DFT results

PBE0-D3(BJ) run on the gas-phase reaction IrCl(PF3)2 → IrCl(PF3) + PF3 (remark: not checked against measurements; spin-orbit coupling is treated only roughly) finished: BDE at 298 K = 262.7 kJ mol⁻¹, molar reaction entropy Δ_rS_m at 298 K and 1 bar = 195 J/(mol K)
ωB97M-V//PBE0-D3(BJ) run on gas-phase reaction Fe(CO)4(SMe2) → Fe(CO)3(SMe2) + CO (remark: this method missed its lab check; unsure, as CCSD(T) disagrees; a ground state's spin is unsure) finished: BDE at 298 K = 113.2 kJ mol⁻¹, ΔG_r at 298 K and 1 bar = 54 kJ mol⁻¹, ΔG_r at 500 K and 1 bar = 15 kJ mol⁻¹, ΔG_r at 700 K and 1 bar = -24 kJ mol⁻¹
CCSD(T)//PBE0-D3(BJ) run on gas-phase reaction VMe4 → VMe3 + Me (remark: a large T1 diagnostic) finished: BDE at 298 K = 233.6 kJ mol⁻¹
r2SCAN-D4//PBE0-D3(BJ) run on the gas-phase reaction Si(NMe2)3(acac) → Si(NMe2)2(acac) + NMe2, acac: acetylacetonato (remark: not checked against measurements) finished: BDE at 298 K = 168.5 kJ mol⁻¹
PBE0-D3(BJ) run on gas-phase reaction Sb(NH2)3 → Sb(NH2)2 + NH2 (remark: not checked against measurements) finished: BDE at 298 K = 280.1 kJ mol⁻¹, molar reaction entropy Δ_rS_m at 298 K and 1 bar = 166 J/(mol K)
ωB97M-V//PBE0-D3(BJ) run on gas-phase reaction CoCp(CO)(NH3) → CoCp(NH3) + CO (remark: this method missed its lab check; a ground state's spin is unsure) finished: BDE at 298 K = 97.6 kJ mol⁻¹, ΔG_r at 298 K and 1 bar = 56 kJ mol⁻¹, ΔG_r at 500 K and 1 bar = 26 kJ mol⁻¹, ΔG_r at 700 K and 1 bar = -2 kJ mol⁻¹
ωB97M(2)//PBE0-D3(BJ) run on the gas-phase reaction AuMe(C2H4) → AuMe + C2H4 (remark: this method missed its lab check) finished: BDE at 298 K = 121.9 kJ mol⁻¹
ωB97M(2)//PBE0-D3(BJ) run on gas-phase reaction ReCp(CO)2(OH2) → ReCp(CO)2 + H2O (remark: not checked against measurements) finished: BDE at 298 K = 104.8 kJ mol⁻¹
ωB97M-V//PBE0-D3(BJ) run on the gas-phase reaction BaCl2 → BaCl + Cl (remark: not checked against measurements) finished: BDE at 298 K = 496.0 kJ mol⁻¹, ΔG_r at 298 K and 1 bar = 464 kJ mol⁻¹, ΔG_r at 500 K and 1 bar = 441 kJ mol⁻¹, ΔG_r at 700 K and 1 bar = 417 kJ mol⁻¹
CCSD(T)//PBE0-D3(BJ) run on gas-phase reaction AlMe3(thf) → AlMe3 + THF, thf: tetrahydrofuran finished: BDE at 298 K = 97.8 kJ mol⁻¹
PBE0-D3(BJ) run on gas-phase reaction GaCl2I → GaCl2 + I (remark: not checked against measurements) finished: BDE at 298 K = 276.8 kJ mol⁻¹, molar reaction entropy Δ_rS_m at 298 K and 1 bar = 131 J/(mol K)
r2SCAN-D4//PBE0-D3(BJ) run on gas-phase reaction Zr(NMe2) → Zr + NMe2 (remark: not checked against measurements; a ground state's spin is unsure; spin-orbit coupling is treated only roughly) finished: BDE at 298 K = 327.8 kJ mol⁻¹
CCSD(T)//PBE0-D3(BJ) run on the gas-phase reaction ZnMe(SiH3) → Zn(SiH3) + Me (remark: the same calculation in ωB97M-V missed its lab check) finished: BDE at 298 K = 309.8 kJ mol⁻¹
ωB97M(2)//PBE0-D3(BJ) run on gas-phase reaction Hf(NHiPr)(NMe2)3 → Hf(NMe2)3 + NHiPr (remark: not checked against measurements) finished: BDE at 298 K = 427.8 kJ mol⁻¹
r2SCAN-D4//PBE0-D3(BJ) run on the gas-phase reaction SiCl2(PH3) → SiCl2 + PH3 (remark: not checked against measurements) finished: BDE at 298 K = 42.8 kJ mol⁻¹
ωB97M(2)//PBE0-D3(BJ) run on gas-phase reaction Hf(OMe)4(OH2) → Hf(OMe)4 + H2O (remark: not checked against measurements) finished: BDE at 298 K = 44.6 kJ mol⁻¹
CCSD(T)//PBE0-D3(BJ) run on gas-phase reaction Hf(NMe2)3(dmae) → Hf(NMe2)3 + dmae, dmae: 2-dimethylaminoethoxo (remark: not checked against measurements) finished: BDE at 298 K = 558.5 kJ mol⁻¹
r2SCAN-D4//PBE0-D3(BJ) run on the gas-phase reaction ZrCl3(hfac) → ZrCl3 + hfac, hfac: hexafluoroacetylacetonato (remark: not checked against measurements) finished: BDE at 298 K = 488.6 kJ mol⁻¹
ωB97M(2)//PBE0-D3(BJ) run on gas-phase reaction PbCl2 → PbCl + Cl (remark: spin-orbit coupling is treated only roughly) finished: BDE at 298 K = 323.6 kJ mol⁻¹
ωB97M-V//PBE0-D3(BJ) run on gas-phase reaction SnCl3(NSi2H6) → SnCl3 + NSi2H6, NSi2H6: disilylamido (remark: not checked against measurements) finished: BDE at 298 K = 325.3 kJ mol⁻¹, ΔG_r at 298 K and 1 bar = 267 kJ mol⁻¹, ΔG_r at 500 K and 1 bar = 227 kJ mol⁻¹, ΔG_r at 700 K and 1 bar = 188 kJ mol⁻¹
ωB97M(2)//PBE0-D3(BJ) run on the gas-phase reaction SiF3(O2CH) → SiF3 + O2CH (remark: not checked against measurements) finished: BDE at 298 K = 525.4 kJ mol⁻¹
ωB97M(2)//PBE0-D3(BJ) run on gas-phase reaction B(SiH3)3 → B(SiH3)2 + SiH3 (remark: not checked against measurements) finished: BDE at 298 K = 343.4 kJ mol⁻¹
ωB97M-V//PBE0-D3(BJ) run on gas-phase reaction ZrF4(NH3) → ZrF4 + NH3 (remark: not checked against measurements) finished: BDE at 298 K = 93.4 kJ mol⁻¹, ΔG_r at 298 K and 1 bar = 56 kJ mol⁻¹, ΔG_r at 500 K and 1 bar = 29 kJ mol⁻¹, ΔG_r at 700 K and 1 bar = 3 kJ mol⁻¹
ωB97M-V//PBE0-D3(BJ) run on gas-phase reaction TaCl4(OEt) → TaCl4 + OEt (remark: not checked against measurements; unsure, as CCSD(T) disagrees) finished: BDE at 298 K = 379.0 kJ mol⁻¹, ΔG_r at 298 K and 1 bar = 324 kJ mol⁻¹, ΔG_r at 500 K and 1 bar = 285 kJ mol⁻¹, ΔG_r at 700 K and 1 bar = 246 kJ mol⁻¹